{"compound": "GaPdYCa", "space_group": "F-43m", "method": "r2SCAN", "reflectivity (450 nm) [%]": 37, "reflectivity (550 nm) [%]": 31, "reflectivity (633 nm) [%]": 27, "reflectivity (650 nm) [%]": 28}
{"compound": "Rh3SrC", "space_group": "Pm-3m", "method": "r2SCAN", "reflectivity (450 nm) [%]": 54, "reflectivity (550 nm) [%]": 61, "reflectivity (633 nm) [%]": 57, "reflectivity (650 nm) [%]": 57}